DFT results

AlCl surface species on a Ni₂Al₃(101̄1) slab with aluminum termination was studied in detailed balance with unit sticking on rev-vdW-DF2 (remark: this method missed its lab check on binding energies), where its common logarithm of the desorption rate coefficient k_des in s⁻¹ at 200 °C equals -7.1, its common logarithm of the desorption rate coefficient k_des in s⁻¹ at 300 °C equals -3.1 and its common logarithm of the desorption rate coefficient k_des in s⁻¹ at 400 °C equals -0.4.

Within detailed balance with unit sticking on rev-vdW-DF2, Al(CH₃CH(CH₂)CH₃)3 on Al-terminated NiAl(100) (remark: this method missed its lab check on binding energies; some starts fell apart, so it may be short-lived) is found to have a common logarithm of the desorption rate coefficient k_des in s⁻¹ at 200 °C of 0.2, a common logarithm of the desorption rate coefficient k_des in s⁻¹ at 300 °C of 3.5 and a common logarithm of the desorption rate coefficient k_des in s⁻¹ at 400 °C of 5.8.

Within detailed balance with unit sticking on r2SCAN+rVV10//rev-vdW-DF2, Al(CH₃)ClI adsorbed on Al/Cu-terminated θ-CuAl₂(101) (remark: the same calculation in rev-vdW-DF2 missed its lab check on binding energies) is found to have a common logarithm of the desorption rate coefficient k_des in s⁻¹ at 200 °C of -1.2, a common logarithm of the desorption rate coefficient k_des in s⁻¹ at 300 °C of 2.0 and a common logarithm of the desorption rate coefficient k_des in s⁻¹ at 400 °C of 4.2.

CH₃CCH adsorbed on the ZrAl₃(110) surface, D0₂₃ structure, Al-terminated was studied in detailed balance with unit sticking on RPBE//rev-vdW-DF2 (remark: the same calculation in rev-vdW-DF2 missed its lab check on binding energies), where its common logarithm of the desorption rate coefficient k_des in s⁻¹ at 200 °C equals 2.0, its common logarithm of the desorption rate coefficient k_des in s⁻¹ at 300 °C equals 4.6 and its common logarithm of the desorption rate coefficient k_des in s⁻¹ at 400 °C equals 6.5.